DFT results

According to transition-state theory on PBEsol, a single Hf adatom at an A step (with a square microfacet) of Ti(0001) (remark: the same calculation in r2SCAN+rVV10 missed its lab check on barriers; the program warned about an electronic state) has a hopping rate per path for step descent at 25 °C of 2.4e-16 s⁻¹, a hopping rate per path for step descent at 100 °C of 8.6e-11 s⁻¹, a hopping rate per path for step descent at 250 °C of 0.00019 s⁻¹ and a hopping rate per path for step descent at 400 °C of 0.60 s⁻¹.
At the transition-state theory on RPBE with r2SCAN+rVV10's prefactor level, an isolated Co adatom at the A-type step (square microfacet) of Os(0001) (remark: the same calculation in r2SCAN+rVV10 missed its lab check on barriers) shows a hopping rate per path for step descent at 25 °C of 15000 s⁻¹, a hopping rate per path for step descent at 100 °C of 720000 s⁻¹, a hopping rate per path for step descent at 250 °C of 5.7e+07 s⁻¹ and a hopping rate per path for step descent at 400 °C of 6.5e+08 s⁻¹.
At the transition-state theory on PBEsol with r2SCAN+rVV10's prefactor level, a single Hf atom adsorbed at the B step edge (triangular microfacet) of Ir(111) (remark: the same calculation in r2SCAN+rVV10 missed its lab check on barriers) shows a hopping rate per path for step descent at 25 °C of 0.0013 s⁻¹, a hopping rate per path for step descent at 100 °C of 1.5 s⁻¹, a hopping rate per path for step descent at 250 °C of 4400 s⁻¹ and a hopping rate per path for step descent at 400 °C of 370000 s⁻¹.
At the transition-state theory on r2SCAN+rVV10 level, a single Pd atom adsorbed at a close-packed step of Ag(100) (remark: this method missed its lab check on barriers) shows a hopping rate per path for step descent at 25 °C of 4.7e-08 s⁻¹, a hopping rate per path for step descent at 100 °C of 0.00046 s⁻¹, a hopping rate per path for step descent at 250 °C of 16 s⁻¹ and a hopping rate per path for step descent at 400 °C of 5200 s⁻¹.